Q: What does HSE06 give for Ca₃Cd₂ intermetallic in #71?
A: The density of electronic states g(E) within roughly 0.2 eV on either side of the Fermi level is 0.655 states/eV per atom.

Task: estimate the LAK result for Mo₂VSi₆ (molybdenum vanadium silicide) in #21.
Answer: density of electronic states g(E) within roughly 0.2 eV on either side of the Fermi level 0.286 states/eV per atom

Task: estimate the WC result for AgY₂ intermetallic in #123.
Answer: density of electronic states g(E) within roughly 0.2 eV on either side of the Fermi level 1.058 states/eV per atom

Q: What does LDA give for Ag5Cu3 in P4/mmm (+1.5% uniaxial strain along [110], other dimensions held)?
A: The density of electronic states g(E) within roughly 0.2 eV on either side of the Fermi level is 0.279 states/eV per atom.

Task: estimate the r²SCAN result for ScLa intermetallic in #187.
Answer: density of electronic states g(E) within roughly 0.2 eV on either side of the Fermi level 1.917 states/eV per atom, ⟨vF⟩ 2.259 10⁵ m/s, Drude ħω_p (rms average over x, y and z) 3.119 eV, bare in-plane plasma frequency ωp,ab 3.272 eV, c-axis unscreened plasma energy 2.788 eV and (ρλ)_avg over directions 16.41 10⁻¹⁶ Ω m²

Q: What does SCAN give for delta-WN?
A: The density of electronic states g(E) within roughly 0.2 eV on either side of the Fermi level is 0.477 states/eV per atom and the ⟨vF⟩ is 7.586 10⁵ m/s.

Q: What does LDA give for In₄AuCu intermetallic in #97?
A: The density of electronic states g(E) within roughly 0.2 eV on either side of the Fermi level is 0.393 states/eV per atom.

Q: What does PBEsol+SOC give for TiMnTe₄ (titanium manganese telluride) in #164 (external pressure of 1 GPa)?
A: The density of electronic states g(E) within roughly 0.2 eV on either side of the Fermi level is 0.646 states/eV per atom, the maximum site-projected spin moment is 2.963 μ_B and the maximum absolute m_orb over all atomic sites is 0.077 μ_B.

Task: estimate the r²SCAN result for TiPdAs in P-62m.
Answer: density of electronic states g(E) within roughly 0.2 eV on either side of the Fermi level 0.507 states/eV per atom, spin polarization near the Fermi level 43.53 % and maximum site-projected spin moment 0.634 μ_B

Task: estimate the vdW-DF3-opt2 result for SrZn2In in F-43m.
Answer: density of electronic states g(E) within roughly 0.2 eV on either side of the Fermi level 0.359 states/eV per atom

Task: estimate the optB86b-vdW result for Ga₃InN₂As₂ in #160.
Answer: density of electronic states g(E) within roughly 0.2 eV on either side of the Fermi level 0.214 states/eV per atom

Task: estimate the r²SCAN+D3(BJ) result for TiHfSe₂Te₂ in #6.
Answer: density of electronic states g(E) within roughly 0.2 eV on either side of the Fermi level 0.261 states/eV per atom

Task: estimate the HSE06 result for NbW₂C (niobium tungsten carbide) in #63.
Answer: density of electronic states g(E) within roughly 0.2 eV on either side of the Fermi level 0.449 states/eV per atom

Task: estimate the r²SCAN result for IrSi₂ (iridium silicide) in #140.
Answer: density of electronic states g(E) within roughly 0.2 eV on either side of the Fermi level 0.271 states/eV per atom

Task: estimate the r²SCAN result for GaInAsSb in #99 (biaxial ε∥ = +0.75%, (001) plane).
Answer: density of electronic states g(E) within roughly 0.2 eV on either side of the Fermi level 0.345 states/eV per atom, ⟨vF⟩ 8.396 10⁵ m/s, Drude ħω_p (rms average over x, y and z) 5.345 eV, bare in-plane plasma frequency ωp,ab 6.389 eV, c-axis unscreened plasma energy 2.019 eV and (ρλ)_avg over directions 16.66 10⁻¹⁶ Ω m²

Q: What does LDA give for YVB₄ (yttrium vanadium boride) in #191?
A: The density of electronic states g(E) within roughly 0.2 eV on either side of the Fermi level is 0.200 states/eV per atom.

Task: estimate the r²SCAN result for La3CSn in Pm-3m.
Answer: density of electronic states g(E) within roughly 0.2 eV on either side of the Fermi level 0.481 states/eV per atom, Drude ħω_p (rms average over x, y and z) 3.013 eV and (ρλ)_avg over directions 24.48 10⁻¹⁶ Ω m²

Task: estimate the LDA result for NbWS₃Te in #156.
Answer: density of electronic states g(E) within roughly 0.2 eV on either side of the Fermi level 0.498 states/eV per atom

Q: What does HSE06 give for RhPdAs (rhodium palladium arsenide) in #216 (fixed RhNiAs cell)?
A: The density of electronic states g(E) within roughly 0.2 eV on either side of the Fermi level is 0.334 states/eV per atom and the ⟨vF⟩ is 6.492 10⁵ m/s.

Task: estimate the PBEsol result for InAl₂AsBi₂ in #156 (fixed InAl₂AsSb₂ cell).
Answer: density of electronic states g(E) within roughly 0.2 eV on either side of the Fermi level 0.108 states/eV per atom

Q: What does HSE06 give for HfZrS₃Te in #156 (biaxial ε∥ = +0.5%, (0001) plane)?
A: The density of electronic states g(E) within roughly 0.2 eV on either side of the Fermi level is 0.131 states/eV per atom.

Q: What does AM05+SOC give for Ti2Pd3 in C2/m?
A: The density of electronic states g(E) within roughly 0.2 eV on either side of the Fermi level is 1.043 states/eV per atom.

Task: estimate the HSE06 result for CoCN₂ in #194 (biaxial ε∥ = -1%, (0001) plane).
Answer: density of electronic states g(E) within roughly 0.2 eV on either side of the Fermi level 0.259 states/eV per atom, E(ε) − E(0) 1.435 meV atom⁻¹ and average of the two in-plane principal stresses (tension taken as positive) -2.742 GPa

Task: estimate the HSE06 result for Lu₃N₂ (lutetium nitride) in #166.
Answer: density of electronic states g(E) within roughly 0.2 eV on either side of the Fermi level 0.469 states/eV per atom